First-principles data

We ran DFT (LDA) on AlSeF [C2/m] and found that its mean atomic volume is 17.6 Å³/atom.

When BaFe2O6 [P-31m] is calculated with DFT (r2SCAN) (remark: not the ground state), the mean atomic volume is 13.4 Å³/atom.

We ran MACE-MPA-0 (machine-learned potential) on ScZn3InO6 [R3m] (at 4 GPa) and found that its mean atomic volume is 12.5 Å³/atom.

We ran hybrid DFT (HSE06) on Li2ZnGeTe4 [I-4] and found that its mean atomic volume is 29.9 Å³/atom.

When TiMoCSi [Pmm2] is calculated with DFT-PBEsol, the mean atomic volume is 13.0 Å³/atom.

When SrCdO2 [R-3m] is calculated with DFT (LDA), the mean atomic volume is 14.1 Å³/atom.

When Mg2Y2LuIn [P-3m1] (under biaxial strain of +1.5% in the (0001) plane) is calculated with hybrid DFT (HSE06), the mean atomic volume is 27.2 Å³/atom.

We ran hybrid DFT (HSE06) on SrMgPdSnGe [C2221] and found that its mean atomic volume is 23.1 Å³/atom.